At the DFT-PBEsol level, an ordered alloy with Mn on 1 of 16 Ru sites in Ru (#194) (P-6m2 Ru15Mn cell, zero net charge, [0001] tensile loading, transverse and shear stresses relaxed) shows a true stress at 1% elongation of 5.68 GPa, a true stress at 2.5% elongation of 13.7 GPa, a true stress at 5% elongation of 25.5 GPa, a true stress at 7.5% elongation of 35.3 GPa, a true stress at 8.8% elongation of 38.7 GPa and a true stress at 10% elongation of 41.1 GPa.

According to ωB97M-V/SMD//B3LYP-D4, the aqueous cleavage of the Si-O bond of Si(CH3)(OH)2-OSiH3 (a cluster model of a low-k organosilicate) by water (2 further explicit waters, in pure water, associative path) (remark: this method missed its lab check) has a ΔG_RC relative to isolated reactants (T = 25 °C) of 15.6 kJ mol⁻¹, a ΔG‡(TS1) relative to separated reactants (Si–O formation + 2 H transfers, 25 °C) of 111.7 kJ mol⁻¹, a G_rel of the 1st intermediate (adduct, T = 25 °C, referenced to separated reactants) of 111.1 kJ mol⁻¹, a ΔG(IM2) relative to isolated reactants (adduct, T = 25 °C) of 56.6 kJ mol⁻¹, a Gibbs free energy of the third transition state (Si–O cleavage with 3 H transfers) relative to the separated reactants at 25 °C of 116.5 kJ mol⁻¹ and a Gibbs free energy change from the separated reactants to the product complex at 25 °C of 28.6 kJ mol⁻¹.

At the TASK on r2SCAN geometries level, Ti-doped 4H-SiC (P6₃mc, 1.56% of Si sites substituted, 7.6×10²⁰ cm⁻³) (neutral dopant in a periodic supercell, quasi-cubic site with 4 C neighbors, undoped r2SCAN lattice parameters, 3m site symmetry, without SOC) (remark: not checked against measurements; another form is close in energy, and other methods may prefer it) shows a centroid of the second-lowest Ti d resonance in the conduction band, measured from the valence band maximum of 4.13 eV, a minimum energy of the second-lowest Ti d band within the conduction band, measured from the valence-band edge of 3.95 eV, a top of the second-lowest Ti d level in the conduction band above the valence band edge of 4.42 eV, an electron filling of the second-lowest Ti d-derived level in the conduction band of 0.0 % and a Ti weight of the second-lowest Ti d level in the CB of 37 %.

At the rev-vdW-DF2 level, AlH(CH3)* on Al/Rh-terminated RhAl(110) precovered with 5.9 Cl*/nm² (slab cell with a surface area of 1.01 nm²) shows a nearest-neighbour Al_ads–Rh_surf distance of 2.54 Å, a shortest Al-Al bond length at the adsorbate/surface interface of 2.89 Å, a nearest-neighbour H_ads–Rh_surf distance of 1.65 Å, an Al-C bond length of the adsorbed species of 1.95 Å, a C-H bond length of the adsorbed species of 1.10 Å and an Al-H bond length of the adsorbed species of 1.93 Å.

According to r2SCAN ΔSCF on r2SCAN+rVV10 geometries, a C atom (bonded to 2 H, C and Zn; one of 2 alike) of intact adsorbed ZnEt2 on adsorbate-free (100) surface of Si0.5Ge0.5 with p(2×2)-ordered tilted dimers (θ = 0.82 nm⁻²) (remark: its lab check passed, but had no case like this; one random arrangement of the alloy; at best metastable, as a reacted form is lower) has a BE(C 1s) relative to E_vac of the surface prior to adsorption (single-line experimental calibration) of 287.84 eV.

At the HSE06-D3(BJ) on r2SCAN+rVV10 geometries level, 6-layer MoS2 with stacking order AbA-CaC-AbA-BcB-AbA-BcB (stacking written from the bottom layer up, anion sites capitalized) (remark: not checked against measurements) shows a ΔV (top vacuum − bottom vacuum) of -51.6 mV and an out-of-plane 2D polarization (positive upward) of -0.457 pC/m.

According to r2SCAN-D4//ωB97X-D3(BJ), HfF4 + GeH2 → Hf(GeH2F)F3 (insertion, gas phase) (remark: the same calculation in ωB97M-V missed its lab check on transition metals' reaction enthalpies; the bond is only partly broken in the product) has a ΔH_rxn at 298 K of -72.4 kJ mol⁻¹.

According to DFT-HSE06, the Ge-Mg pair (Ge_Ga–Mg_Ga) in alpha-GaN (ground-state configuration in each charge state) (remark: not checked against measurements) has a V_rel (q = 0) of 1.5 Å³, a dE_f/dε for biaxial strain in the (001) plane, tension positive, q = 0 of -43 meV/%, a minimum ∂E_form/∂ε over orientations, uniaxial tension along [100] with lateral relaxation, charge state 0 of -21 meV/% and a dE_f/dε for uniaxial stress ∥ [100] (ε > 0 in tension, q = 0, max. over orientations) of -11 meV/%.